Calculated properties

Compound & Functional & Remark & Mixing enthalpy (reference states: Pd and Cu, both in space group Fm$\bar{3}$m) [meV atom⁻¹] \\
\hline
L10 CuPd & LDA & doubtful: the cell and its end members may not have kept one structure & -115.6 \\